With r2SCAN + SOC, we obtain for Ag2S3 (Fdd2) (remark: The undoped crystal's own electrons and holes change the coefficient by 10 μV/K or more up to 10¹⁸ per cm³ at 900 K, and the second set's often at heavier doping and lower temperature too. Those values hang on the gap, and on giving electrons and holes the same relaxation time. r2SCAN usually makes a gap too narrow. HSE06 gives these bands a gap of 1.71 eV) a undoped conductivity over relaxation time (a, 600 K) of 0.00056 ×10¹⁸ per Ω m s, a undoped conductivity over relaxation time (a, 900 K) of 0.026 ×10¹⁸ per Ω m s, a undoped conductivity over relaxation time (b, 600 K) of 0.00028 ×10¹⁸ per Ω m s, a undoped conductivity over relaxation time (b, 900 K) of 0.013 ×10¹⁸ per Ω m s, a undoped conductivity over relaxation time (c, 600 K) of 0.00020 ×10¹⁸ per Ω m s and a undoped conductivity over relaxation time (c, 900 K) of 0.011 ×10¹⁸ per Ω m s.